## rhombohedral Ni₂PtFe₂ (space group R3̄m, rhombohedral)
GGA-PBE results
net spin moment: 1.4 μB/atom

## rutile GeO2 (space group P42/mnm), at 12 GPa
TPSS results
lowest q = 0 optical phonon frequency ν_opt (minus sign if imaginary): 114.2 cm^-1